Calculated properties

β-Si₃N₄, P_{Si}–Mg_{Si}, charge +1, spin 1, about C1 symmetry, nucleus: Si with 4 N at 1.71 to 1.74 Å, 4.57 Å from the atom with the most spin
functional: r²SCAN on HSE06 geometries
remark: the isotropic part lacks core polarization
isotropic ²⁹Si hyperfine coupling a: 9.77 MHz
axial ²⁹Si hyperfine coupling b (A∥ = a + 2b): 0.15 MHz

the reaction ScI3* + SiH3* → ScI2* + SiH3I* on Sc/Si-terminated ScSi(010) (axes c < a < b)
functional: harmonic transition-state theory on rev-vdW-DF2
remark: this method missed its lab check on barriers; the barrier may be too low, as DFT didn't follow the whole path; the path's real top is probably higher; only an estimate, as no saddle converged
log10 of the forward rate constant in s⁻¹ (200 °C, per site at unit coverages): -4.0
log10 of the forward rate constant in s⁻¹ (300 °C, per site at unit coverages): -1.0
log10 of the forward rate constant in s⁻¹ (400 °C, per site at unit coverages): 1.2

Mo(acac)3(ads) → Mo(CH₃C(O)CC(CH₃)O)(acac)2(ads) + H(ads) on O-precovered Mo(110) (9.1 O/nm²), 1.75 nm² cell, acac: acetylacetonate
functional: harmonic transition-state theory on r²SCAN+rVV10//rev-vdW-DF2
remark: the same calculation in rev-vdW-DF2 missed its lab check on clean surfaces' barriers; the barrier may be too high, as the path starts above the reactants' lowest state; may be too fast, as any rise to the separated fragments isn't counted
log10 of the forward rate constant in s⁻¹ (200 °C): 4.6
log10 of the forward rate constant in s⁻¹ (300 °C): 6.1
log10 of the forward rate constant in s⁻¹ (400 °C): 7.2
log10 of the reaction probability per collision from the gas (300 °C, if the layer doesn't block it): 0.0

surface step NH* + O* → OH* + N* over Hf/N-terminated HfN(100)
functional: r²SCAN+rVV10//rev-vdW-DF2
remark: the same calculation in rev-vdW-DF2 missed its lab check
activation barrier from the separately adsorbed reactants: 0.97 eV

bare Ru(0001), C atom (in C14H18Ru; bonded to H, 2 C and Ru; one of 4 alike) of reacted Ru(EtCp)2 (rearranged), coverage 0.99 per nm²
functional: RPBE ΔSCF on r²SCAN+rVV10 geometries
remark: its lab check passed, but had no case like this; other products may be lower
core-level C 1s binding energy (from the Fermi level, calibrated to one measured line): 284.46 eV

α-quartz GeO₂, V_{O}–Y_{Ge}, charge 0, spin 1/2, about C1 symmetry, nucleus: O with 2 Ge at 1.74 to 1.76 Å, 3.36 Å from the atom with the most spin
functional: HSE06 hybrid DFT
remark: this charge is never the stable one
principal ¹⁷O hyperfine value (smallest in size): -5.47 MHz
principal ¹⁷O hyperfine value (middle in size): -5.62 MHz
principal ¹⁷O hyperfine value (largest in size): -12.6 MHz
core-polarization part of the isotropic ¹⁷O hyperfine coupling: 1.60 MHz

α-cristobalite SiO2(101) with 4.9 single silanols per nm², reaction O-Si(OEt)3* → O-SiH(OEt)2* + MeCH=O (β-hydride elimination; following O-H* + Si(OEt)4 → O-Si(OEt)3* + EtOH; the grafted Si is bonded to one O of the surface), 1.63 nm² cell
functional: ωB97M-V//r²SCAN+rVV10
remark: not checked against measurements
activation barrier: 3.41 eV
reverse barrier (from the adsorbed products): 1.51 eV

GaN, Moᵢ migration, path: the lowest for long-range travel within one plane, charge +3
functional: DD-r²SCAN
remark: a change of spin could lower the barrier; the supercell may bias an open shell's anisotropy; a doubtful electronic state; not checked against measurements
lowest principal value of the saddle's elastic dipole less the ground state's orientation average (positive if it expands the crystal): 1.8 eV
middle principal value of the saddle's elastic dipole less the ground state's orientation average (positive if it expands the crystal): 3.4 eV
highest principal value of the saddle's elastic dipole less the ground state's orientation average (positive if it expands the crystal): 9.3 eV

the reaction WO2Cl2* → WOCl2* + O* on Si-terminated tetragonal WSi2(112) precovered with 8.0 Cl per nm², 1.24 nm² cell
functional: harmonic transition-state theory on RPBE//rev-vdW-DF2
remark: the surface itself rearranges; the layer rearranges into a higher form than its reference, and a lower one may exist; an adsorbed state may be short-lived; the layer has a lower arrangement that the search missed; may include a further rebuilding of the surface; may be too fast, as any rise to the separated fragments isn't counted; the reactant is unbound in this method, so this means little
log10 of the forward rate constant in s⁻¹ (200 °C): 5.9
log10 of the forward rate constant in s⁻¹ (300 °C): 7.2
log10 of the forward rate constant in s⁻¹ (400 °C): 8.0

amorphous In-Ga-Zn-O (In:Ga:Zn = 4:2:3), nearest metal to an H on metal at interstitial H (charge -1)
functional: r²SCAN ΔSCF
remark: not checked against measurements; a learned potential made the glass; some sites include a lasting rearrangement of the glass; most sites probably have a lower form
scatter (1σ) of the core-level Zn 2p binding-energy shift (over 8 sites where that is Zn): 0.17 eV

4H-SiC, S_{C}–N_{C}, 4H polytype, charge 0, spin 1/2, on the hexagonal site of C and the quasi-cubic site of C, about Cs symmetry, nucleus: C with 4 Si at 1.84 to 1.89 Å, 1.84 Å from the atom with the most spin
functional: PBEsol on HSE06 geometries
remark: probably depends on the cell's size
net spin on the atom (in its Voronoi cell): 0.029 electrons

C_P-doped InAlP₂ (P-4m2) at 3.12% site fraction, 6.8×10²⁰ C/cm³, ordered alloy supercell, periodic charge-neutral doping, pristine r2SCAN lattice constants, SOC not included
functional: LAK on r²SCAN geometries
remark: not checked against measurements
number of free holes per dopant: 1